[r²SCAN] vanadium technetium boride V3TcB4 (Pmm2, orthorhombic): heat of formation = -0.80 eV atom⁻¹
[GGA-PBE] hafnium ruthenium germanide HfRuGe (Ima2, orthorhombic): heat of formation = -0.74 eV atom⁻¹
[r2SCAN+rVV10] TaNS (P3m1, trigonal): heat of formation = -1.13 eV atom⁻¹
[r2SCAN+rVV10] KGdGeSe4 (P21): heat of formation = -1.30 eV atom⁻¹
[r²SCAN] sodium magnesium germanide Na2MgGe5 (P1, triclinic): heat of formation = -0.08 eV atom⁻¹
[r²SCAN] Gd2C (R-3m): heat of formation = -0.33 eV atom⁻¹
[r²SCAN] gadolinium tungsten boride GdWB (P-62m, hexagonal): heat of formation = 0.32 eV atom⁻¹
[r²SCAN] CsLiF2 (C2/c): heat of formation = -3.03 eV atom⁻¹
[r2SCAN+U] titanium fluoride Ti2F5 (C2/c, monoclinic): heat of formation = -3.50 eV atom⁻¹
[r2SCAN+rVV10] sodium hexathiohypodiphosphate (C2/m, monoclinic): heat of formation = -1.01 eV atom⁻¹
[r2SCAN+U] lanthanum cobalt oxide La3CoO6 (Cmc2_1, orthorhombic): heat of formation = -3.15 eV atom⁻¹
[r2SCAN+U] Ba2PrMoO6 (C2/m): heat of formation = -2.96 eV atom⁻¹
[r²SCAN] Rb2V2OS2 (I4/mmm, tetragonal): heat of formation = -1.50 eV atom⁻¹
[BEEF-vdW] Mn4OSe3 (I-42m, tetragonal): heat of formation = -0.84 eV atom⁻¹
[r2SCAN+U] manganese uranium oxide Mn2UO6 (P4_2/mnm, tetragonal): heat of formation = -2.54 eV atom⁻¹
[r2SCAN+U+rVV10] CsTi2BrCl4 (Cmmm, orthorhombic): heat of formation = -1.88 eV atom⁻¹